DFT results

Sr3SiO [P6_3/m, No. 176] by HSE06 => energy of formation -1.3 eV/atom
BaCo2(AsO4)2 [R-3] by r2SCAN+U => density 5.19 g/cm³, energy above competing phases -28 meV/atom
La15Pt44B16 [P4, No. 75], carbon at an interstitial site by r2SCAN => binding energy of one added C atom 1.10 eV, volume that one added C atom takes up -1.2 Å³, change of the cell's net moment with one C atom added 0.00 μB
CaCoSi2 [P21/m], (111) surface, no spin by r2SCAN => surface energy 1.3 J/m2
CoSc9Al2Ta3Nb9O48 [P1, No. 1] by r2SCAN (remark: the magnetic order is undecided) => net moment 0.1 μB/atom
HgMo2Te4 [P-3m1, No. 164] by r2SCAN+rVV10 => bulk modulus 37 GPa
GeSeS [P-1] by r2SCAN+D4 => volume 26 Å³/atom
HgPdF6 [R-3, No. 148] by r2SCAN+rVV10 => net moment 0.0 μB/atom
Ti4MoB2HTe [C2/m, No. 12] by r2SCAN => bulk modulus 180 GPa
ZnBeSnSiN4 [I-4, No. 82] by HSE06 => calculated least direct gap 3.53 eV, calculated band gap with spin-orbit coupling 3.52 eV
Tm(HCO2)3 [R3m, No. 160] by r2SCAN+rVV10 => volume 9 Å³/atom
Fe2MnAl (100) [I4/mmm, No. 139], slab: large by r2SCAN => adsorption energy of N by r2SCAN -1.95 eV, adsorption energy of O by r2SCAN -1.47 eV, adsorption energy of N less that of O by r2SCAN -0.49 eV